First-principles data

r2SCAN+rVV10 run on Rb₆Au₂OCl₂ (space group C2/m) finished: number of 4p electrons per rubidium atom in filled states = 6.0, DOS-weighted average of E − E_VBM over occupied Rb 4p states = -11.06 eV, number of 5d electrons per gold atom in filled states = 10, DOS-weighted average of E − E_VBM over occupied Au 5d states = -2.51 eV, number of 2p electrons per oxygen atom in filled states = 5.4, DOS-weighted average of E − E_VBM over occupied O 2p states = -0.05 eV
r2SCAN run on Ti4Cu2In5 (space group P2/m) finished: number of 3d electrons per titanium atom in filled states = 3.0, band center ε_3d − EF of occupied Ti states = -1.55 eV, number of 3d electrons per copper atom in filled states = 9.6, band center ε_3d − EF of occupied Cu states = -3.74 eV, number of 5s electrons per indium atom in filled states = 1.1, band center ε_5s − EF of occupied In states = -6.06 eV
r2SCAN run on TlLaCr₂O₈ (space group P4/nnc) finished: number of 6s electrons per thallium atom in filled states = 1.9, DOS-weighted average of E − E_VBM over occupied Tl 6s states = -2.41 eV, number of 6p electrons per thallium atom in filled states = 0.4, DOS-weighted average of E − E_VBM over occupied Tl 6p states = -2.50 eV, number of 5d electrons per lanthanum atom in filled states = 1.0, DOS-weighted average of E − E_VBM over occupied La 5d states = -3.02 eV
r2SCAN run on RaY₂Si₂O₇F₂ (space group P1̄) finished: number of 2p electrons per fluorine atom in filled states = 5.6, DOS-weighted average of E − E_VBM over occupied F 2p states = -3.07 eV
r2SCAN run on Ca2(OH)2IBr (space group Cm) finished: number of 4p electrons per bromine atom in filled states = 5.8, DOS-weighted average of E − E_VBM over occupied Br 4p states = -1.72 eV
r2SCAN run on Ti₂Ru (space group Cmcm) finished: number of 3d electrons per titanium atom in filled states = 2.9, band center ε_3d − EF of occupied Ti states = -1.78 eV, number of 4d electrons per ruthenium atom in filled states = 7.4, band center ε_4d − EF of occupied Ru states = -2.79 eV
r2SCAN run on BaPtCuZn (space group R3m) finished: number of 3d electrons per zinc atom in filled states = 10, band center ε_3d − EF of occupied Zn states = -7.35 eV
r2SCAN run on Rh2HfGa (space group Fm-3m) finished: number of 4d electrons per rhodium atom in filled states = 8.3, band center ε_4d − EF of occupied Rh states = -3.36 eV, number of 5d electrons per hafnium atom in filled states = 2.8, band center ε_5d − EF of occupied Hf states = -3.68 eV, number of 4s electrons per gallium atom in filled states = 1.1, band center ε_4s − EF of occupied Ga states = -7.78 eV